DFT results

Task: estimate the HISS result for an intact Si–O bond close to the interface between amorphous SiO2 and the amorphous InGaZnO4 beneath it (model 2) (2.1 Å into the amorphous SiO2 from interface 1, total charge 0, reaction: Si-O + a free H atom → Si• + H-O) (remark: one path at one site in one model; an end point may not be fully relaxed; a higher saddle may be missing; more than one step, with one saddle converged; the path dips below its start; not checked against measurements).
Answer: barrier for the forward reaction 1.02 eV

Task: estimate the scalar-relativistic MP2 result for an isolated pair of neutral Xe and W atoms (lowest electronic state found, relative to the separate atoms) (remark: not checked against measurements; lacks spin-orbit coupling, which matters here; less sure, as one determinant describes the pair poorly).
Answer: interatomic potential energy U(r) at r = 2.2 Å 2.981 eV

Q: What does ωB97M-V/SMD//B3LYP-D4 give for Si–H bond breaking by F⁻ attack on Si(GeH3)(SiH3)(OH)-H in water (cluster model for SiGe) (3 additional explicit H₂O, etchant at 1 mol L⁻¹, associative reaction path) (remark: this method missed its lab check)?
A: The contribution of the gas-phase electronic energy to Δ‡G at T = 25 °C is -36.6 kJ mol⁻¹, the implicit solvation term in ΔG‡ (25 °C) is 73.1 kJ mol⁻¹, the ZPE part of the Gibbs barrier (25 °C) is -10.1 kJ mol⁻¹, the thermal enthalpy contribution to ΔG‡ at 25 °C is -2.9 kJ mol⁻¹ and the activation entropy term −TΔS‡ at 25 °C is 60.3 kJ mol⁻¹.

Task: estimate the HISS result for oxygen interstitial in a-InGaZnO4 (site hosting a peroxo group at net defect charge 0, with Ga–O (1.84 Å) and In–O (2.18 Å) bonds to one atom and two Zn–O bonds (1.98, 2.02 Å) to the other) (remark: a learned potential made the glass; not checked against measurements, and a related check on crystals missed; one site in one model).
Answer: (0/2-) level's depth below the conduction band minimum 1.34 eV and (0/2-) level relative to the valence band maximum 2.21 eV

Q: What does CCSD(T)//PBE0-D3(BJ) give for the gas-phase reaction Ru(MeCp)2 → Ru(cyclo[C(CH2)CHCHCHCH])(MeCp) + H (remark: not checked against measurements)?
A: The ΔH_r(T = 298 K) is 385.9 kJ mol⁻¹.

Task: estimate the ωB97X-D3(BJ) result for the gas-phase TS connecting the reactants WF6 and HOSiH2OSiH2OH with the products W(OSiH2OSiH2OH)F5 and HF (singlet path; second reactant: a molecular model of a pair of neighbouring silanols; surface modeled: silica).
Answer: length of the forming H–F bond 1.07 angstrom and Mayer bond order of the incipient H···F bond 0.60

Q: What does DFT-r2SCAN give for an O atom (bonded to 4 In; 3.49 Å from the defect) at interstitial H (charge +1; as a hydroxyl; nearest metals In at 2.7 Å, In at 2.8 Å, In at 2.8 Å, Ga at 3.0 Å and In at 3.2 Å) in amorphous indium-gallium oxide (3:1 In:Ga) (remark: not checked against measurements; a learned potential made the glass; includes a lasting rearrangement of the glass; without the cell's charged background, about 0.2 eV higher per unit of positive charge; with the core hole its sign may differ)?
A: The ΔE_B(O 1s, initial state) with respect to the pristine-film O average is 0.22 eV and the initial-state contribution to the O 1s binding energy shift, referenced to the same atom with no defect present is 0.12 eV.

Q: What does ωB97M-V//PBE0-D3(BJ) give for the gas-phase reaction [Sb(OEt)3]2 → 2 Sb(OEt)3 (remark: not checked against measurements)?
A: The enthalpy of dissociation at 298 K is 66.9 kJ mol⁻¹, the reaction Gibbs energy, Δ_rG, at T = 298 K and p = 1 bar is -5 kJ mol⁻¹, the reaction Gibbs energy, Δ_rG, at T = 500 K and p = 1 bar is -54 kJ mol⁻¹ and the reaction Gibbs energy, Δ_rG, at T = 700 K and p = 1 bar is -102 kJ mol⁻¹.

Task: estimate the optB86b-vdW on r2SCAN geometries result for Cu diffusing by the vacancy mechanism in RuTi [No. 221] (substituting for Ru, as a complex with a vacant Ru site) (remark: not checked against measurements).
Answer: impurity–vacancy binding energy (positive if attractive) 0.03 eV

Q: What does harmonic transition-state theory on rev-vdW-DF2 give for the reaction CH2NH2* → CH2* + NH2* on Mo(111) (remark: this method missed its lab check on barriers)?
A: The log10 of the forward rate constant in s⁻¹ at 200 °C is 5.3, the log10 of the forward rate constant in s⁻¹ at 300 °C is 6.8, the log10 of the forward rate constant in s⁻¹ at 400 °C is 7.9 and the base-10 logarithm of the per-site reverse rate constant in s⁻¹ at 300 °C and unit coverages is -1.5.

Task: estimate the r2SCAN with semicore states result for a Ga atom (bonded to 5 O at 1.85 to 2.09 Å) (the lower in coupling of 2 such) in a-In–Ga–Zn–O with cation ratio In:Ga:Zn = 1:2:1 (quenched, defect-free, sample ID 2) (remark: such values missed their lab check; a learned potential made the glass).
Answer: ⁷¹Ga quadrupole coupling constant (C_Q) -16.5 MHz

Q: What does RPBE//rev-vdW-DF2 give for the reaction CHCHCHC(CH)CHC* + O* → CCHCHC(CH)CHC* + OH* on Rh(111) (remark: not checked against measurements)?
A: The reaction energy E_rxn, non-interacting separate adsorbates is 0.20 eV.

Q: What does r2SCAN+rVV10//rev-vdW-DF2 give for the elementary step Si(CH3)3* + * → Si(CH3)2* + CH3* on Ni(111) (remark: not checked against measurements)?
A: The reaction energy E_rxn, non-interacting separate adsorbates is -0.27 eV.

Task: estimate the DFT-r2SCAN result for monoclinic HfO2 (P21/c) (-3% biaxial strain relative to the polar phase's (001) plane, lowest-energy orientation for this phase) (remark: not checked against measurements).
Answer: tr(ε^S)/3 (static, relative) 16.6, out-of-plane static permittivity at fixed strain, long axis along the film normal and twofold axis in plane 14.5, mean electronic dielectric constant 4.59, lowest eigenvalue of the clamped static dielectric tensor 14.0, intermediate principal low-frequency dielectric constant at constant strain, ionic plus electronic 17.4 and maximum principal static dielectric constant, strain-clamped 18.4

Q: What does ωB97M-V/SMD//B3LYP-D4 give for HF2⁻ attack in aqueous solution that breaks the Si–Si bond of SiF-Si below the dimer of a nine-atom Si(100) cluster passivated with hydrogen (3 additional explicit H₂O, etchant at 1 mol L⁻¹, associative reaction path) (remark: this method missed its lab check; the change with temperature is unreliable; rough, as its top isn't a saddle; B3LYP-D4 and ωB97M-V disagree, so the saddle may be misplaced)?
A: The Δ‡G at 80 °C (greatest increase from the reactants or any preceding local minimum) is 74.6 kJ mol⁻¹ and the log₁₀(k_TST/s⁻¹) per bond (80 °C, [etchant] = 1 M) is 1.8.

Q: What does rev-vdW-DF2 give for Ta(CH3OH)(CH3O)N adsorbed on N-terminated ε-TaN(10-11)?
A: The intramolecular Ta–N bond length of the adsorbed species is 1.88 angstrom.

Q: What does DFT-HSE06 give for La_Hf in TiN(111)/o-Hf0.5Zr0.5O2/TiN(111) (O excess of 5.6 nm⁻²) (7-fold O-coordinated site in o-Hf0.5Zr0.5O2, 7.7 Å from the outer electrode plane at interface 1, 6.3×10¹³ cm⁻²) (remark: one site in one model; includes a false magnetism of the electrode; far spins add noise; a hybrid's energy for a metal is a doubtful reference; not checked against measurements)?
A: The formation energy E_form at the metal electrode's Fermi level (chemical potentials from dhcp La and hcp Hf) is 0.29 eV.

Q: What does CCSD(T)//ωB97X-D3(BJ) give for the ionizing collision of an electron with a free NbF molecule yielding Nb + F⁺ + 2e (remark: not checked against measurements)?
A: The thermochemical threshold at 0 K is 23.23 eV.

Task: estimate the scalar-relativistic r2SCAN result for the Mn + Ni system (two neutral atoms in free space) (zero of energy at infinitely separated atoms, lowest electronic state obtained) (remark: not checked against measurements).
Answer: interatomic potential energy U(r) at r = 0.6 Å 582.0 eV, interatomic potential energy U(r) at r = 0.7 Å 320.0 eV, interatomic potential energy U(r) at r = 0.8 Å 185.6 eV, interatomic potential energy U(r) at r = 0.9 Å 109.8 eV, interatomic potential energy U(r) at r = 1 Å 64.96 eV and interatomic potential energy U(r) at r = 1.1 Å 38.66 eV

Q: What does r2SCAN+rVV10 give for the band of the symmetric N-H stretch of weakly hydrogen-bonded NH2 bonded to Si (3 modes per cell) at the reacting site after the step N-H* + SiMe3(NMe2) → N-SiMe2(NMe2)* + CH4 on (0001)-oriented β-Si3N4 with 6.0 NH2 and 6.0 NH surface species per nm² (cell covering 1.5 square nanometres) (remark: such values missed their lab check in r2SCAN+rVV10; the product may have lower forms)?
A: The intensity-weighted average harmonic wavenumber is 3486 cm⁻¹ and the harmonic frequency with H replaced by D is 2521 cm⁻¹.

Task: estimate the DD-r2SCAN result for O in an interstitial position in wurtzite aluminum nitride (lowest-energy configuration for each charge state) (remark: not checked against measurements).
Answer: minimum principal component of the elastic dipole tensor for q = 0 (positive = expansive) 7.3 eV, second-largest principal component of the elastic dipole tensor for charge state 0 (positive if the defect expands the lattice) 12.2 eV and maximum eigenvalue of the elastic dipole tensor P_ij for q = 0 (positive = expansive) 17.5 eV

Task: estimate the harmonic transition-state theory on RPBE//rev-vdW-DF2 result for the SiHI(a) → SiH(a) + I(a) step on the C49-TiSi2(021) slab terminated by Si (bulk cell with a < c < b).
Answer: log10 of the forward rate constant in s⁻¹ at 200 °C 8.0, log10 of the forward rate constant in s⁻¹ at 300 °C 8.8, log10 of the forward rate constant in s⁻¹ at 400 °C 9.4 and base-10 logarithm of the per-site reverse rate constant in s⁻¹ at 300 °C and unit coverages 3.8

Task: estimate the r2SCAN+rVV10 result for a single N2 molecule on freestanding graphene with a pore formed by removing one six-carbon ring and substituting O for the 6 edge atoms.
Answer: ZPE correction (permeation TS minus free-gas reference) 0.042 eV

Task: estimate the r2SCAN+rVV10 result for an isolated W adatom on W(110) with 0.25 ML of Mg substituted into the surface layer (remark: not checked against measurements; the added element's arrangement is assumed).
Answer: adatom migration barrier for hopping in the most favorable direction 2.746 eV and activation energy for adatom exchange with a surface atom 2.526 eV